Computed values

We ran HSE06 on PbSn2O6 (lead tin oxide) in P4_2/mnm, tetragonal and found that its calculated smallest direct band-gap energy E_g,dir is 1.69 eV and its calculated SOC-corrected band gap is 1.71 eV.

We ran r²SCAN+rVV10 on In4Al4SbAs7 in P2221 and found that its calculated smallest direct band-gap energy E_g,dir is 1.05 eV.

When Rb3Zr2I7 (rubidium zirconium iodide) in C2/c, monoclinic is calculated with HSE06, the calculated smallest direct band-gap energy E_g,dir is 1.03 eV.

When KCaSb in P4/nmm is calculated with HSE06, the calculated smallest direct band-gap energy E_g,dir is 2.43 eV and the calculated SOC-corrected band gap is 2.16 eV.

We ran HSE06 on Pb2ZnTeF4 in Pmn2_1, orthorhombic and found that its calculated smallest direct band-gap energy E_g,dir is 2.79 eV and its calculated SOC-corrected band gap is 2.35 eV.

When Bi4Se5S in C2/m is calculated with r²SCAN+rVV10, the calculated smallest direct band-gap energy E_g,dir is 0.60 eV.

We ran HSE06 on TbIrSe3 (terbium iridium selenide) in Pnma, orthorhombic (remark: 4f levels left out) and found that its calculated smallest direct band-gap energy E_g,dir is 1.28 eV and its calculated SOC-corrected band gap is 1.23 eV.

We ran HSE06 on In2AlP3 (indium aluminum phosphide) in Cc, monoclinic and found that its calculated smallest direct band-gap energy E_g,dir is 2.21 eV, its crystallographic density D_x is 4.07 g/cm³ and its energy relative to competing phases is 5 meV atom⁻¹.

When Pt2Sc2O7 (platinum scandium oxide) in Fd-3m, cubic is calculated with HSE06, the calculated smallest direct band-gap energy E_g,dir is 4.06 eV.

When MgHg3Te4 (magnesium mercury telluride) in P-43m, cubic is calculated with r²SCANh, the calculated smallest direct band-gap energy E_g,dir is 0.81 eV, the crystallographic density D_x is 6.79 g/cm³ and the energy relative to competing phases is 11 meV atom⁻¹.

When CsRbLiGaAs2 in Pbcm is calculated with HSE06+D3, the calculated smallest direct band-gap energy E_g,dir is 1.75 eV, the calculated SOC-corrected band gap is 1.68 eV, the crystallographic density D_x is 4.76 g/cm³ and the energy relative to competing phases is 4 meV atom⁻¹.

When Sr3Zn2As2Se2 in R-3m, rhombohedral is calculated with HSE06, the calculated smallest direct band-gap energy E_g,dir is 1.28 eV and the calculated SOC-corrected band gap is 1.17 eV.